Computed values

Crystal; Space group; Method; Remark; ΔEf [eV/atom]; lab value
Zn2ScAl3O8; No. 166; SevenNet-0 (machine-learned potential); -; -2.70; -
PbCaRu2O6; No. 121; PBEsol; doubtful; -1.42; -
CuNi2O4; No. 227; PBE+U; -; -0.99; -
V3As2Se3; No. 189; LDA; "not the ground state; doubtful: it includes the strain energy of another functional's geometry"; -0.28; -
Sr2HfTiO6; No. 25; PBEsol; -; -3.36; -
ordered In0.8Ga0.2Sb; No. 160; PBE; -; -0.12; -
CuCo2; No. 164; PBEsol; -; 0.07; -
Si2GeSb4; No. 11; PBE; -; 0.33; -
Pb2Zn2Se2TeS; No. 156; PBEsol; -; -0.39; -
SnCSi2O8; No. 5; PBE; -; -1.88; -
LiNi2P2O8; P21/c; PBE+U; -; -2.19; -
In3Ga2NSb4; R3m; PBE; -; 0.07; -
BaSrIrO4; I4mm; PBE; doubtful: it includes the strain energy of another functional's geometry; -1.90; -
Cu5ZnO6; No. 38; MACE-MPA-0 (machine-learned potential); -; -0.73; -
ordered Hf0.5Ti0.5Te2; No. 115; PBEsol; -; -0.41; -
Ba2ZrTe4; I4/mmm; PBE; doubtful: it includes the strain energy of another functional's geometry; -1.29; -
CSiO4; P63; PBE; doubtful: it includes the strain energy of another functional's geometry; -1.76; -
Ti2SnMoS8; C2/m; MACE-MPA-0 (machine-learned potential); -; -0.85; -
WPI; No. 187; MACE-MPA-0 (machine-learned potential); doubtful: it includes the strain energy of another functional's geometry; 0.29; -
Cr4MoCAs4; No. 156; PBEsol; -; -0.05; -
ordered InTe0.5Se0.5; No. 123; TPSS; -; -0.19; -
AgBiO2; No. 99; vdW-DF2; doubtful: it includes the strain energy of another functional's geometry; -0.74; -
W2CoNiSi8; No. 10; LAK; doubtful: it includes the strain energy of another functional's geometry; 0.06; -
InGaSbAs; Pmm2; PBE; -; -0.18; -
HfSi; No. 65; rSCAN; doubtful: it includes the strain energy of another functional's geometry; -0.45; HfSi (Pnma): formation enthalpy -142 kJ/mol, or -0.737 eV/atom (298 K)
Zr4C3; R-3m; PBE; doubtful: it includes the strain energy of another functional's geometry; -0.86; -
LiNa2H6; P-62m; PET-OMat-S (machine-learned potential); -; 0.35; -
YBi2; No. 64; PBEsol; -; -0.62; -
Ni4SiGe3; Pm; PBEsol; -; -0.42; -
AlB4N5; No. 160; WC; doubtful: it includes the strain energy of another functional's geometry; -1.39; -
K2NaMnAs2; No. 72; PBE; -; -0.38; -
Zr2TiMoTe8; No. 10; LDA; doubtful: it includes the strain energy of another functional's geometry; -0.62; -